CLaSi₂V₂ [No. 123] was studied in HSE06 hybrid DFT, where its DOS within ~0.4 eV of E_F equals 0.388 states/eV per atom.

Ta substituting for Ti in TiNi2Sn [Fm-3m] (1 in 8) was studied in r2SCAN meta-GGA, where its DOS within ~0.4 eV of E_F equals 0.576 states/eV per atom.